Simulation summary

With PBEsol, we obtain for Ca2LiC12As (P-3m1) an electron-phonon resistivity at room temperature along the direction of highest conductivity of 4.86 μΩ cm, a ratio of the largest to the smallest principal resistivity of 14.31, a Ziman resistivity ρe-ph at T = 77 K of 0.59 μΩ cm, a phonon-limited TCR at room temperature of 0.607 % per K, a Drude scattering time τ at room temperature of 35.2 fs and a ħω_p (PBEsol) of 4.44 eV.